Calculated properties

formula & symmetry & system & theory & remark & overall reaction energy per removed atom [eV] \\
\hline
surface site with coordination number 5 on α-AlF3(01-12) & - & reaction Al* + 3 F* + 2 H(Me2amd)(g) → Al vacancy + AlF(Me2amd)2(g) + 2 HF(g) (Me2amd = N,N'-dimethylacetamidinate) at a top Al atom (originally bonded to 5 F), cell area 1.92 nm² & rev-vdW-DF2//r2SCAN+rVV10 & r2SCAN+rVV10 missed its lab check on which materials etch & 5.00 \\
bulk solid phase of LaF3 & P-3c1 & etch reaction LaF3(s) + 2 H2(g) → LaH2F(g) + 2 HF(g) & r2SCAN+rVV10 & - & 9.64 \\
bulk solid phase of ZrF4 & C2/c & etch reaction ZrF4(s) + 2 Hacac(g) → ZrF2(acac)2(g) + 2 HF(g) & r2SCAN+rVV10 & - & 2.16 \\
β-ZrF4(-111) & - & reaction Zr* + 4 F* + SiBr4(g) → Zr vacancy + ZrF3Br(g) + SiFBr3(g) at a top Zr atom (originally bonded to 6 F), 1.80 nm² cell & rev-vdW-DF2//r2SCAN+rVV10 & r2SCAN+rVV10 missed its lab check on which materials etch & 1.77 \\
fluorinated (111) surface of cubic bixbyite In2O3, 3.4 F atoms/nm² & - & reaction In* + 3 F* + CH4(g) → In vacancy + InF2(CH3)(g) + HF(g) at a top In atom (originally bonded to 3 O and 3 F), cell area 1.78 nm² & RPBE//r2SCAN+rVV10 & r2SCAN+rVV10 missed its lab check on which materials etch & 4.27 \\
fluorinated α-phase Al2O3(0001) with 10.2 F per square nanometre & - & reaction Al* + 3 F* + HNMe2(g) → Al vacancy + AlF2(NMe2)(g) + HF(g) at a top Al atom (originally bonded to 3 F and 3 O), after surface restructuring, in a cell of 1.37 nm² & ωB97M-V//r2SCAN+rVV10 & r2SCAN+rVV10 missed its lab check on which materials etch; the starting site has a lower form; the surface has many rebuilt forms, and lower ones may exist & 5.45 \\
a-HfO2 with an areal fluorine density of 6.7×10¹⁴ cm⁻² & - & reaction Hf* + 4 F* + HNMe2(g) → Hf vacancy + HfF3(NMe2)(g) + HF(g) at a top Hf atom (originally bonded to 5 F and 1 O), cell area 1.19 nm² & r2SCAN+rVV10 & this method missed its lab check on which materials etch; one patch of a glass that a learned potential made; the surface is metastable, as it has a lower form & 5.41 \\
HfF4 (100) & - & reaction Hf* + 4 F* + HI(g) → Hf vacancy + HfF3I(g) + HF(g) at a top Hf atom (originally bonded to 6 F), cell area 1.52 nm² & rev-vdW-DF2//r2SCAN+rVV10 & r2SCAN+rVV10 missed its lab check on which materials etch & 3.05 \\